{"formula": "Ta₄Nb₃", "sg": "R3̄m", "xc": "GGA-PBEsol", "elastic constant C33 [GPa]": 262.2, "elastic constant C44 [GPa]": 60.10, "Poisson's ratio (Hill average)": 0.370, "longitudinal speed of sound in a polycrystal [km/s]": 4.481, "transverse speed of sound in a polycrystal [km/s]": 2.033, "elastic Debye temperature [K]": 262.3}